Calculated properties

Compound & Space group & Case & Theory & Remark & Result \\
\hline
carborundum (SiC) & F$\bar{4}$3m & carbon replacing silicon at the intrinsic stacking fault on the (111) plane, q = 0, with respect to the same defect in the bulk & r2SCAN (VASP) & not checked against measurements & site energy at 0.3 Å from the fault center toward the cation face (hexagonal stacking) 0.021 eV; site energy at 2.2 Å from the fault center toward the anion face (hexagonal stacking) 0.046 eV; segregation energy in a cubic-stacked layer 2.8 Å from the fault centre towards the cation face -0.014 eV; site energy at 4.7 Å from the fault center toward the anion face (cubic stacking) 0.009 eV; site energy at 12.3 Å from the fault center toward the anion face (cubic stacking) 0.000 eV \\
the 180° domain wall on (10-10) in wurtzite ZnS & - & the zigzag inversion boundary IDB*, at -4% biaxial strain across the polar axis & HSE06 on r2SCAN+rVV10 geometries & not checked against measurements; small changes of the gap are unreliable & calculated energy band gap (of a single domain, on the supercell's k-mesh) 3.28 eV; calculated energy band gap (with the walls, on the supercell's k-mesh) 3.36 eV; upward shift of the valence band top from its single-domain position -0.01 eV; CBM relative to the single-domain CBM 0.07 eV \\
otherwise H-covered Si(111) & - & reaction SiH3Cl(g) → SiH2Cl* + H* (dissociative adsorption) at two neighbouring top atoms (bare Si and bare Si), 1.15 nm² cell & RPBE//r2SCAN+rVV10 & not checked against measurements & E$_{ads}$ before reaction (negative = bound) 0.15 eV; reaction energy with the separated reactants as the zero of energy, to the product -1.98 eV \\
H-transfer step from adsorbed CCCCHO to the Mo(110) surface, CCCCHO* → CCCCO* + H* & - & - & rev-vdW-DF2 & - & breaking C-H bond distance at the TS 1.48 angstrom; imaginary frequency of the transition state (magnitude, rigid slab) 825 1/cm; transition-state net Bader charge of the adsorbate -2.30 e; zero-point energy contribution to the forward activation barrier -0.18 eV \\
gas-phase dissociation Al(C5Me5)Me2⁺ → Al(C5Me5)Me⁺ + CH3 & - & - & ωB97M-V//ωB97X-D3(BJ) & not checked against measurements & E$_{diss}$ at 0 K 0.92 eV \\
a-Si$_2$N$_2$O (NH$_2$: 1.7 nm⁻², OH: 3.4 nm⁻², NH: 3.4 nm⁻²) & - & reaction O-H* + BCl3 → O-BCl2* + HCl, lateral cell area 1.18 nm², under 10 Pa of gas & transition-state theory on optB88-vdW//r2SCAN+rVV10 & not checked against measurements; its edge-sharing tetrahedra may be unusually reactive; one patch of a glass that a learned potential made; the adsorbed by-product has given its proton to another atom; the slab has a lower form & −k$_B$ d ln k$_{des}$/d(1/T) of the gaseous product at 250 °C 0.58 eV; log10 k$_{des}$ (k$_{des}$ in s⁻¹) for the gaseous product at 250 °C 10.3 \\
the reaction Ti(CH3CH(CH3)O)* → Ti* + CH3CH(CH3)O* on Al-terminated γ-TiAl(110) & - & - & harmonic transition-state theory on optB88-vdW//rev-vdW-DF2 & the same calculation in rev-vdW-DF2 missed its lab check on barriers & log₁₀ of the forward rate constant k$_f$ (s⁻¹) at 200 °C 1.7; log₁₀ of the forward rate constant k$_f$ (s⁻¹) at 300 °C 3.7; log₁₀ of the forward rate constant k$_f$ (s⁻¹) at 400 °C 5.0; log10 of the reverse rate constant in s⁻¹ at 300 °C, per site at unit coverages 9.2 \\
the gas-phase reaction CoCp(CO)(SMe2) → CoCp(CO) + Me2S & - & - & a collision-limit estimate on PBE0-D3(BJ) & not checked against measurements; a ground state's spin is unsure & log10 of the upper limit to the high-pressure-limit rate constant (s⁻¹) at 200 °C 12.6 \\
gas-phase ion-pair dissociation e⁻ + OsO$_2$F$_2$ → OsO$_2$F⁺ + F⁻ + e⁻ & - & - & CCSD(T)//ωB97X-D3(BJ) & not checked against measurements; some of this molecule's thresholds have a large triples correction & thermodynamic threshold (T = 0 K) 10.12 eV \\
the gas-phase ligand exchange AlF3 + AlCl3 → AlClF2 + AlCl2F & - & - & ωB97X-D3(BJ) & - & distance between the Al and F atoms of the reacting bond in the first reactant 1.64 angstrom; Mayer bond index for the Al-F bond that reacts in the first reactant 1.15; first reactant's Hirshfeld charge on aluminum 0.86 e; length of the aluminum–chlorine bond that reacts in the second reactant 2.07 angstrom; MBO of the reacting Al–Cl bond in reactant 2 1.27; Hirshfeld charge on Al in the second reactant 0.54 e \\
bare W(110) & - & reaction [C4H7O]* + Mo(CO)6 → [C4H7O]Mo(CO)5* + CO at a full inhibitor layer of butanal (bound by butanal → C4H7O* + ½ H2; 4.0 per nm²), 1.48 nm² cell, gas at 10 Pa & transition-state theory on rev-vdW-DF2//r2SCAN+rVV10 & not checked against measurements; from a constrained structure, not a true saddle; the separated products may be too high; with estimated vibrations & log₁₀ of the net reaction rate per surface site (s⁻¹) at 150 °C, side reactions ignored -23.3; log₁₀ of the net reaction rate per surface site (s⁻¹) at 250 °C, side reactions ignored -19.3; log₁₀ of the net reaction rate per surface site (s⁻¹) at 350 °C, side reactions ignored -16.6 \\
the reaction CCN* → CN* + C* on Si-terminated MnP-type RhSi(011) (axes b < a < c) & - & - & rev-vdW-DF2 & - & transition-state C–C bond length for the bond being broken 2.12 angstrom; imaginary frequency of the transition state (magnitude, rigid slab) 275 1/cm; transition-state net Bader charge of the adsorbate -1.75 e; zero-point energy contribution to the forward activation barrier -0.06 eV \\
scandium monosilicide (ScSi) & Cmcm & (1 3 0) face, outer planes as cut: Sc/Sc/Si/Si at depths of 0.0/0.4/0.8/2.1 Å, axes: 4.0 × 9.9 × 3.7 Å & r2SCAN+rVV10//rev-vdW-DF2 & not checked against measurements & surface energy σ (at mid-range chemical potentials) 2.16 J/m² \\
gaseous AuMe(CNMe) & - & name: methyl(methyl isocyanide)gold & binary-encounter-Bethe (BEB) theory on Hartree-Fock orbitals with an ωB97M-V threshold & not checked against measurements; Hartree-Fock's electronic state may differ from DFT's & electron-impact ionisation rate coefficient for Maxwellian electrons at kT = 2 eV 5.2e-16 m³/s; electron-impact ionisation rate coefficient for Maxwellian electrons at kT = 3 eV 3.6e-15 m³/s; electron-impact ionisation rate coefficient for Maxwellian electrons at kT = 5 eV 2.1e-14 m³/s; electron-impact ionisation rate coefficient for Maxwellian electrons at kT = 10 eV 1.1e-13 m³/s \\
gas-phase dissociative electron attachment e⁻ + WCl5(SMe) → WCl4(SMe)⁻ + Cl & - & - & r2SCAN-D4//ωB97X-D3(BJ) & not checked against measurements & thermodynamic threshold (T = 0 K) -0.69 eV \\
tBuCOOH adsorbed on amorphous SiO2 with 4.1 F per nm² & - & non-dissociative adsorption, θ = 0.69 nm⁻² & rev-vdW-DF2//r2SCAN+rVV10 & not checked against measurements; one small patch, and a learned potential made the glass; the surface is metastable, as it has a lower form & adsorption energy E$_{ads}$ (negative = exothermic) -0.54 eV \\
H$_2$/h-BN (freestanding monolayer) & - & non-dissociative adsorption, θ = 0.74 nm⁻² & r2SCAN+rVV10 & - & shortest nonbonded H···B distance between adsorbate H and surface B 3.12 angstrom; largest Δd(H-H) on adsorption 0.002 angstrom \\
hydroxylated ($\bar{1}$11) face of monoclinic-phase ZrO$_2$ bearing 4.5 bridging OH groups per square nanometer & - & surface O atom (bonded to 3 Zr, and to Zr of the adsorbate; 0.7 Å below the adsorbate-free surface's top heavy atom) beside the adsorbed product of the step (O)2Zr(C5H5)(NMe2)* + H2O → (O)2Zr(C5H5)(OH)* + HNMe2 (earlier: ZrCp(NMe2)3 binds at O-H and loses NMe2 as HNMe2, then the grafted group loses NMe2 as HNMe2 to another O-H), θ = 0.75 nm⁻² & HSE06 ΔSCF on r2SCAN+rVV10 geometries & its lab check passed, but had no case like this; the product may have lower forms & oxygen 1s ionisation energy referred to the adsorbate-free surface's vacuum level after calibration against a single measured line 534.68 eV; E$_B$(O 1s) − E$_B$(substrate O 1s) 0.05 eV \\
gaseous SiMe3I & - & name: iodotrimethylsilane & ωB97M-V//ωB97X-D3(BJ) & - & I 5p AO contribution to the ionized MO (vertical ionization) 92 %; C 2p AO contribution to the ionized MO (vertical ionization) 6 %; rms radius of the hole orbital for vertical ionization 1.7 angstrom \\
bare Cu(111) & - & reaction [C4H9S]* + Zr(NMe2)4 → NMe2* + [C4H9S]Zr(NMe2)3 (Zr(NMe2)4 = tetrakis(dimethylamido)zirconium) at a full inhibitor layer of butanethiol (bound by BuSH → C4H9S* + ½ H2; 6.1 per nm²), less one molecule per cell,, 1.48 nm² cell & rev-vdW-DF2//r2SCAN+rVV10 & not checked against measurements; a surface atom is drawn up, over an unknown barrier; the separated products may be too high & reaction energy from the separated reactants to the separated products 1.88 eV \\
gas-phase dissociation Ga(CH2tBu)Cl2 → GaCl2 + CH2tBu & - & - & r2SCAN-D4//ωB97X-D3(BJ) & not checked against measurements & 0 K bond dissociation energy 2.89 eV \\
added Ga atom in a-SiCN:H (H content 21 at.%) & - & lowest-energy site per supercell, averaged over supercells & DD-PBE0 on r2SCAN geometries & not checked against measurements; the glass is a bond-switching model; the guest binds to a flaw of the glass in some cells & (3+/1+) level relative to the valence band maximum 1.11 eV; (1+/0) level relative to the valence band maximum 2.43 eV \\
intermediate complex in the ligand exchange WOF4 + AlCl3 → WOClF3 + AlCl2F in the gas phase & - & singlet, with both the reactant and the product bonds & ωB97X-D3(BJ) & - & W–F distance (bond broken in the reaction) 2.22 angstrom; Mayer bond order of the reaction's scissile W–F bond 0.27; Al–Cl distance (bond broken in the reaction) 2.29 angstrom; Mayer bond order of the reaction's scissile Al–Cl bond 0.63; r(W–Cl) for the bond made in the reaction 2.46 angstrom; Mayer bond order of the new W–Cl bond made by the reaction 0.64 \\
ordered Hf$_{0.5}$Zr$_{0.5}$O$_2$ & Pc & substitutional Cu impurity at the Hf site ($\mathrm{Cu_{Hf}}$), total magnetic moment 1 μB for q = -2 and 0 μB for q = -3 & r²SCAN & such energies were too low in their lab check & vertical emission energy for radiative capture of an electron by the defect in charge state -2 0.47 eV; E$_{abs}$ for electron photoemission to the conduction band from q = -3 (vertical) 2.81 eV \\
HNEtMe adsorbed on bare Ru(0001) & - & non-dissociative adsorption, θ = 0.99 nm⁻² & r2SCAN+rVV10 & - & surface distortion energy 0.06 eV; adsorbate strain energy (distortion/interaction analysis) 0.11 eV; adsorbate-slab interaction energy, excluding deformation energies -1.80 eV; nonlocal dispersion component of E$_{ads}$ -0.50 eV \\
gaseous MoOF3 & - & at 10 Pa with 100 Pa N$_2$ as the bath gas & unimolecular rate theory on r2SCAN-D4//PBE0-D3(BJ) & the same calculation in ωB97M-V missed its lab check on main-group rates & log10 of an upper bound on the summed rates of all one-step unimolecular decomposition channels in s⁻¹ at 100 °C -49.4; log10 of an upper bound on the summed rates of all one-step unimolecular decomposition channels in s⁻¹ at 200 °C -35.5; log10 of an upper bound on the summed rates of all one-step unimolecular decomposition channels in s⁻¹ at 300 °C -26.6; log10 of an upper bound on the summed rates of all one-step unimolecular decomposition channels in s⁻¹ at 400 °C -20.4 \\
wz-GaN:Mg,Nb with 16.7% Mg and 8.33% Nb as percentages of all cation sites & - & cell and ions relaxed to zero stress, one Ga$_{36}$Mg$_8$Nb$_4$N$_{48}$ SQS cell, single ferroelectric domain & LDA & not checked against measurements & stiffness coefficient C11 307 GPa; stiffness coefficient C12 132 GPa; stiffness coefficient C13 106 GPa; stiffness coefficient C33 310 GPa; stiffness coefficient C44 79 GPa \\
CH3Cl adsorbed on Al-terminated Al3Ti(110) & - & - & optB88-vdW//rev-vdW-DF2 & the same calculation in rev-vdW-DF2 missed its lab check & E$_{ads}$ (negative if bound) -0.35 eV; formation energy w.r.t. CH$_4$(g) + HCl(g) + H$_2$(g) 0.47 eV \\
the aqueous cleavage of the Sn-O bond of Sn(CH3)(OH)2-OSn(OH)2CH3 (a cluster model of a tin-oxo resist) by H2O2 (keeping its O-O bond) & - & 3 further explicit waters, etchant at 1 mol/L, a path on which the metal first binds the new group & ωB97M-V/SMD//B3LYP-D4 & this method missed its lab check; the metal has fewer neighbors than in many solids, so may react far more easily than its film; the metal may hold too few waters; ωB97M-V's barriers on metals are below measured ones; forms with a further bridge, which can be much lower, were left out & Δ‡G at 25 °C (greatest increase from the reactants or any preceding local minimum) 29.5 kJ/mol; log10 of the per-bond transition state theory rate in s⁻¹ at 25 °C in 1 M etchant 7.6 \\
β-Si3N4(0001) with 6.0 F and 6.0 NH per nm² & - & recoil ejection of SiF from the surface, kick along the outward normal to the group SiF as a whole, which has 3 Si-N bonds to the surface and whose Si lies 1.28 Å below the highest atom, 1.50 nm² cell at 0 K & r2SCAN molecular dynamics & not checked against measurements; the threshold for a recoil of one of its atoms alone could be quite different & threshold recoil energy (at which the Si leaves as SiF(NH)) 21.3 eV \\
amorphous Al$_2$O$_3$/amorphous In$_3$GaZn$_2$O$_8$ heterostructure & - & Zn atom (bonded to 4 O at 1.90 to 2.29 Å; 2.2 Å from the defect's centre; 3.3 Å into the amorphous In3GaZn2O8 from the interface) at an O vacancy (charge +2; 2.8 Å into the amorphous In3GaZn2O8 from the interface) in a stack & PBEsol ΔSCF on HSE06 geometries & atoms' shifts narrowly missed their lab check; one small model of the interface; includes a wider rearrangement of the stack; atoms move off their sites & XPS binding-energy shift of Zn 2p from the same atom's defect-free value 0.91 eV; initial-state term of ΔE$_B$(Zn 2p) relative to the same atom in the defect-free model 0.96 eV; Zn 2p chemical shift due to final-state effects, relative to the same atom in the defect-free system -0.05 eV \\
rhodium aluminide (RhAl) & Pm$\bar{3}$m & isolated 0.77 nm thick (111) slab, 9-atomic-layer slab, Al termination on both surfaces, 300 K, current ∥ [1$\bar{2}$1] & r²SCAN & not checked against measurements & ballistic Landauer conductance per unit width at μ − E$_F$ = -0.2 eV 6.19 G₀/nm; ballistic Landauer conductance per unit width at μ − E$_F$ = -0.1 eV 5.76 G₀/nm; ballistic Landauer conductance per unit width at μ − E$_F$ = +0.1 eV 5.78 G₀/nm; ballistic Landauer conductance per unit width at μ − E$_F$ = +0.2 eV 6.18 G₀/nm \\